crystal	method	remark	result
amorphous Sb54Se46	r2SCAN with HSE06's shift	a learned potential made the glass	index of refraction (n) for 1550 nm light 4.397
melt-quenched amorphous tungsten-silicon-nitrogen (50 at.% W, 11 at.% Si and 39 at.% N)	r²SCAN	a learned potential made the glass	harmonic cV at 500 K 0.224 J g⁻¹ K⁻¹; harmonic cV at 600 K 0.231 J g⁻¹ K⁻¹